Computed values

| Compound | Symmetry | System | Functional | WF [eV] |
|---|---|---|---|---|
| Ga3P6N13 | R3m | (11-20) surface | r2SCAN | 7.06 |
| intermetallic TaZn2Ga(112) surface | I4/mmm, tetragonal | - | r2SCAN | 4.18 |
| yttrium germanide (YGe3) | Cmcm, orthorhombic | (150)-oriented surface | r2SCAN | 3.93 |
| TiTaFeCoAs2(010) surface | Pmn2_1, orthorhombic | without spin polarization | PBEsol | 4.00 |